{"compound": "La3PtAu3", "space_group": "C2/m", "method": "r²SCAN", "formation energy per atom [eV atom⁻¹]": -0.98}
{"compound": "Ni8In2P", "space_group": "P4/mmm", "method": "r²SCAN", "formation energy per atom [eV atom⁻¹]": -0.22}
{"compound": "RbNbNiS3", "space_group": "P21/m", "method": "r²SCAN", "formation energy per atom [eV atom⁻¹]": -1.18}
{"compound": "CaFe2Ga2C", "space_group": "P4/mmm", "method": "r²SCAN", "formation energy per atom [eV atom⁻¹]": -0.14}
{"compound": "Pt4SnGe", "space_group": "C2/c", "method": "r²SCAN", "formation energy per atom [eV atom⁻¹]": -0.36}
{"compound": "EuMg2H6", "space_group": "P4/mmm", "method": "r²SCAN", "formation energy per atom [eV atom⁻¹]": -0.42}
{"compound": "CrCl2F4", "space_group": "C2/m", "method": "r2SCAN+rVV10", "formation energy per atom [eV atom⁻¹]": -1.96}
{"compound": "K2Cu3CoF12", "space_group": "P-1", "method": "r2SCAN+U", "formation energy per atom [eV atom⁻¹]": -2.21}
{"compound": "ZrTiCr4", "space_group": "F-43m", "method": "r²SCAN", "formation energy per atom [eV atom⁻¹]": 0.14}
{"compound": "Li3Ra2TaN4", "space_group": "C2/c", "method": "r²SCAN", "formation energy per atom [eV atom⁻¹]": -0.94}
{"compound": "Y2MgMnO6", "space_group": "P21/c", "method": "r2SCAN+U", "formation energy per atom [eV atom⁻¹]": -3.23}
{"compound": "CaTiSeO6", "space_group": "P-31c", "method": "r²SCAN", "formation energy per atom [eV atom⁻¹]": -2.21}
{"compound": "Zr2FeGe2", "space_group": "C2/m", "method": "r²SCAN", "formation energy per atom [eV atom⁻¹]": -0.68}
{"compound": "Tl2ZnSiSe4", "space_group": "I-42m", "method": "r2SCAN+rVV10", "formation energy per atom [eV atom⁻¹]": -0.61}
{"compound": "Ta2Ru5Rh", "space_group": "Pbam", "method": "r²SCAN", "formation energy per atom [eV atom⁻¹]": -0.28}
{"compound": "C20H14Br2O2", "space_group": "P-1", "method": "r2SCAN+rVV10", "formation energy per atom [eV atom⁻¹]": -0.05}